Simulation summary

According to r2SCAN, CaNb3O6 [Immm] has a modulus of elasticity in shear of 95.4 GPa, a modulus of elasticity of 244 GPa, a Poisson's ratio of 0.28, a crystallographic density D_x of 5.65 g/cc, a hydrostatic bulk modulus of 182 GPa and a universal anisotropy index A^U of 0.25.

At the r2SCAN+U level, ordered CaW0.5Mo0.5O3 [P21/c] shows a W 5d orbital occupancy per atom of 3.3, a band center ε_5d − E_VBM of occupied W states of -5.44 eV, a Mo 4d orbital occupancy per atom of 4.1, a band center ε_4d − E_VBM of occupied Mo states of -3.65 eV, an O 2p orbital occupancy per atom of 5.1 and a band center ε_2p − E_VBM of occupied O states of -4.60 eV.

According to r2SCAN+rVV10, C9H6Cu3O9 [P21/m] has a mean Bader effective charge Q_B of Cu of 1.25 e, a mean Bader effective charge Q_B of H of 0.34 e, a mean Bader effective charge Q_B of C of 0.56 e and a mean Bader effective charge Q_B of O of -1.20 e.

At the r2SCAN level, La3 Sn2 Zn3 [Cmcm] shows an imaginary part of the dielectric constant due to interband transitions at 0.5 eV of 43, an imaginary part of the dielectric constant due to interband transitions at 0.75 eV of 26, an imaginary part of the dielectric constant due to interband transitions at 1 eV of 21, an imaginary part of the dielectric constant due to interband transitions at 1.25 eV of 23, an imaginary part of the dielectric constant due to interband transitions at 1.5 eV of 21 and an imaginary part of the dielectric constant due to interband transitions at 2 eV of 16.

At the r2SCAN+rVV10 shifted to the HSE06 gap level, Al1 Ga1 Se3 [Cmc21] shows a real part of the refractive index for E ∥ a at 589 nm of 2.82, a b-axis refractive index at 589 nm of 2.70 and a refractive index n in the crystallographic c direction at λ = 589 nm of 2.96.

At the r2SCAN level, Au1 Ga5 Te8 [C2] shows a bandgap (r2SCAN, SOC not included) of 0.24 eV.

At the r2SCAN level, Hf1 Sn1 Tc1 [I4/mmm] shows a ΔH_f of -0.4 eV per atom.

According to r2SCAN+U+rVV10 shifted to the HSE06 gap, Br6 Hf1 Ni1 [P-31c] has an ordinary index n_o at 589 nm (E ⊥ c) of 2.16 and a refractive index n in the crystallographic c direction at λ = 589 nm of 2.09.

At the r2SCAN level, N1 Pt1 Ta3 [P21/m] shows a R at λ = 450 nm of 51 %, a R at λ = 550 nm of 49 %, a R at λ = 633 nm of 51 % and a R at λ = 650 nm of 52 %.

At the r2SCAN level, Fe1 La8 Ni2 [C2/m] shows a theoretical band-gap energy of 0.0 eV.

At the r2SCAN level, MoRh2Cu [Pmmn] shows an atomic volume of 14 Å³/atom.

According to r2SCAN, PdPt2Ge4 [C2/m] has a density of states at the Fermi energy including spin-orbit interaction of 0.30 per eV per atom.